r²SCAN+rVV10 on rev-vdW-DF2 geometries gives an ordered monolayer of the phosphonic acid C18H39O3P (R-PO(OH)2 → RPO3H* + ½ H2, R = octadecyl) on Rh(111) (clean surface) (3.22 molecules per nm², 1 per cell) (remark: not checked against measurements) an average reaction energy per adsorbate (uncoated surface and gas as reference, negative = favourable) of -3.08 eV and a work function Φ of the uncoated substrate of 5.25 eV.
r²SCAN+rVV10 on rev-vdW-DF2 geometries predicts that an ordered monolayer of the carboxylic acid C12H24O3 (R-COOH → RCOO* + ½ H2, R = 11-hydroxyundecyl) on Ag(111) (clean surface) (3.97 molecules per nm², 2 per cell) (remark: not checked against measurements) has an average reaction energy per adsorbate (uncoated surface and gas as reference, negative = favourable) of -1.45 eV and a work function Φ of the uncoated substrate of 4.53 eV.
BEEF-vdW on rev-vdW-DF2 geometries gives an ordered monolayer of the amine C4H11N (R-NH2 → RNH2*, R = butyl) on uncoated RuAl(110) substrate (5.32 molecules per nm², 2 per cell) (remark: not checked against measurements; r2SCAN+rVV10's magnetism here may be an artefact) an average reaction energy per adsorbate (uncoated surface and gas as reference, negative = favourable) of -0.79 eV and a work function Φ of the uncoated substrate of 4.91 eV.
optB88-vdW on rev-vdW-DF2 geometries predicts that an ordered monolayer of the phosphonic acid C2H7O3P (R-PO(OH)2 → RPO3H* + H*, R = ethyl, H* on a surface anion) on uncoated AlN(10$\bar{1}$0) substrate (2.59 molecules per nm², 2 per cell) (remark: not checked against measurements; protons moved, so the layer isn't quite the equation's product) has an average reaction energy per adsorbate (uncoated surface and gas as reference, negative = favourable) of -6.81 eV.
BEEF-vdW on rev-vdW-DF2 geometries predicts that an ordered monolayer of the alcohol C10H5F17O (R-OH → RO* + ½ H2, R = 1H,1H,2H,2H-perfluorodecyl) on bare Cu(111) (3.04 molecules per nm², 1 per cell) (remark: not checked against measurements) has an average reaction energy per adsorbate (uncoated surface and gas as reference, negative = favourable) of -0.79 eV and a work function Φ of the uncoated substrate of 4.98 eV.
r²SCAN+rVV10 on rev-vdW-DF2 geometries predicts that an ordered monolayer of the alcohol C18H38O (R-OH → RO* + H*, R = octadecyl, H* on a surface anion) on uncoated GaN(10$\bar{1}$0) substrate (2.43 molecules per nm², 2 per cell) (remark: not checked against measurements) has an average reaction energy per adsorbate (uncoated surface and gas as reference, negative = favourable) of -4.00 eV.
rev-vdW-DF2 gives an ordered monolayer of the carboxylic acid C13H26O2 (R-COOH → RCOO* + ½ H2, R = dodecyl) on Al(111) (clean surface) (4.84 molecules per nm², 1 per cell) (remark: not checked against measurements; a thicker slab binds a little more weakly) an average reaction energy per adsorbate (uncoated surface and gas as reference, negative = favourable) of -2.69 eV and a monolayer formation energy per unit area from the uncoated surface and the gas (negative if favourable) of -13.0 eV/nm².
optB88-vdW on rev-vdW-DF2 geometries gives an ordered monolayer of the sulfonic acid C18H38O3S (R-SO3H → RSO3* + ½ H2, R = octadecyl) on Ta(110) (clean surface) (3.72 molecules per nm², 2 per cell) (remark: not checked against measurements) an average reaction energy per adsorbate (uncoated surface and gas as reference, negative = favourable) of -4.70 eV.